fluorinated m-ZrO2(-111) with 18.0 F/nm², ligand transfer F* + GeCl4 → Cl* + GeFCl3, which hands Cl to a top Zr atom (originally bonded to 5 F and 3 O), surface unit cell of 1.33 nm² / r2SCAN+rVV10 (remark: the starting site has a lower form; the surface is metastable, as it has a lower form) / length of the Cl–Zr bond formed in the reaction, in the product geometry: 2.36 angstrom